Calculated properties

Task: estimate the SevenNet-0 (machine-learned potential) result for K2AgCuTe2 in P-6m2 (remark: without LO-TO splitting).
Answer: ω_max(Γ) 164 1/cm